| crystal | method | remark | log10(kd/s⁻¹) for desorption at 200 °C | log10(kd/s⁻¹) for desorption at 300 °C | log10(kd/s⁻¹) for desorption at 400 °C |
|---|---|---|---|---|---|
| Al(C2H5)2I(ads) on Al-terminated CuAl2(001), θ phase | detailed balance with unit sticking on r2SCAN+rVV10//rev-vdW-DF2 | the same calculation in rev-vdW-DF2 missed its lab check on binding energies | 0.7 | 3.6 | 5.6 |
| cyclo[CH(SiCl3)CHCHCHCH] adsorbed on Si-terminated hexagonal MoSi2(10-11) | detailed balance with unit sticking on optB88-vdW//rev-vdW-DF2 | the same calculation in rev-vdW-DF2 missed its lab check on binding energies | 4.0 | 6.6 | 8.3 |
| SiH3I adsorbed on Si/Ti-terminated C54-TiSi2(131) (axes a < b < c) | detailed balance with unit sticking on optB88-vdW//rev-vdW-DF2 | the same calculation in rev-vdW-DF2 missed its lab check on binding energies; some starts fell apart, so it may be short-lived | -1.0 | 2.0 | 4.1 |
| CH3F on the (211) surface of rhodium | detailed balance with unit sticking on r2SCAN+rVV10//rev-vdW-DF2 | the same calculation in rev-vdW-DF2 missed its lab check on binding energies; the slab's lower magnetic state isn't used | 9.7 | 10.4 | 10.9 |
| C2H2 on the (10-11) surface of ruthenium | detailed balance with unit sticking on r2SCAN+rVV10//rev-vdW-DF2 | the same calculation in rev-vdW-DF2 missed its lab check on binding energies | -22.4 | -15.6 | -10.8 |
| HI on a NiSi(010) surface terminated by both Ni and Si atoms (indexed with b < a < c) | detailed balance with unit sticking on optB88-vdW//rev-vdW-DF2 | the same calculation in rev-vdW-DF2 missed its lab check on binding energies | 10.5 | 11.2 | 11.6 |
| MoCp(CO)2(NO) adsorbed on Mo(110) | detailed balance with unit sticking on rev-vdW-DF2 | this method missed its lab check on binding energies; some starts fell apart, so it may be short-lived | -44.8 | -33.3 | -25.3 |
| I adatom on Ni(111) | detailed balance with unit sticking on optB88-vdW//rev-vdW-DF2 | the same calculation in rev-vdW-DF2 missed its lab check on binding energies | -18.9 | -13.2 | -9.1 |